First-principles data

Compound & Case & Method & Remark & Reactive adsorption energy from the gas (negative if exothermic) [eV] \\
\hline
C2H2 adsorbed on α-cristobalite SiO2(101) with 4.9 single silanols per nm² & coverage 0.61 per nm², reacted: C2H3O (with OH from the surface, on Si) & RPBE-D3//r2SCAN+rVV10 & the same calculation in r2SCAN+rVV10 missed its lab check; other products may be lower & -0.68 \\
COS adsorbed on silicon (100)-(2×1) terminated with one H per dimer atom & coverage 0.85 per nm², reacted: its S on 1 Si, its C on 1 Si, inserted into a surface bond, and in the surface 1 Si-Si bond opened & ωB97M-V//r2SCAN+rVV10 & not checked against measurements; other products may be lower & -0.34 \\